DFT results

An O atom (bonded to 3 Ga; 3.33 Å from the defect) at an O vacancy (charge +2; the missing O was bonded to 3 Ga; nearest metals Ga at 1.9 Å, Ga at 2.1 Å, Ga at 2.4 Å, Ga at 3.5 Å and Ga at 3.5 Å) in Ga₂O₃ in the amorphous state was studied in r²SCAN (remark: such values missed their lab check; a learned potential made the glass), where its C_Q (e²qQ/h) of ¹⁷O equals 5.64 MHz and its quadrupole asymmetry parameter η equals 0.29.
An O atom (bonded to 1 In and 3 Zn at 1.96 to 2.25 Å) in amorphous 5:1:6 indium-gallium-zinc oxide (defect-free quenched configuration #5) was studied in HSE06 on r²SCAN geometries (remark: such values missed their lab check; a learned potential made the glass), where its C_Q (e²qQ/h) of ¹⁷O equals -2.82 MHz.
Within r²SCAN, an O atom (bonded to 2 Ga and 1 Zn at 1.82 to 2.05 Å) in amorphous 1:3:6 indium-gallium-zinc oxide (defect-free quenched configuration #7) (remark: such values missed their lab check; a learned potential made the glass) is found to have a C_Q (e²qQ/h) of ¹⁷O of 5.40 MHz and a quadrupole asymmetry parameter η of 0.51.
An O atom (bonded to 1 In and 2 Ga at 1.87 to 2.18 Å) in amorphous In-Ga-Zn oxide (In:Ga:Zn = 1:4:1) (defect-free, quenched sample 5) was studied in HSE06 on r²SCAN geometries (remark: such values missed their lab check; a learned potential made the glass), where its C_Q (e²qQ/h) of ¹⁷O equals 5.85 MHz.